DFT results

Task: estimate the r²SCAN molecular dynamics result for the recoil ejection of SiCl from the surface of HCl/Si(100) at a coverage of 1.7 HCl per nm² (starting from the clean p(2×2) buckled-dimer surface) (9.443 eV of recoil energy imparted along the outward normal to the entire SiCl moiety, attached via 3 Si–Si bonds with its Si lying 1.94 Å beneath the topmost atom, 1.18 nm² simulation cell, 0 K, single run).
Answer: SiCl kinetic energy perpendicular to the surface at 9.75 fs 8.48 eV, SiCl kinetic energy perpendicular to the surface at 20.26 fs 6.39 eV, SiCl kinetic energy perpendicular to the surface at 33.87 fs 4.04 eV, SiCl kinetic energy perpendicular to the surface at 49.2 fs 2.78 eV, SiCl kinetic energy perpendicular to the surface at 66.8 fs 1.88 eV and SiCl kinetic energy perpendicular to the surface at 91 fs 1.04 eV